Calculated properties

Compound  Space group  Theory  N(EF) with SOC [per eV per atom]
barium iridium tin nitride (Ba2Ir2Sn2N)  C2/m  r2SCAN meta-GGA  0.55
CaAuGa2Al  Imm2  r2SCAN meta-GGA  0.31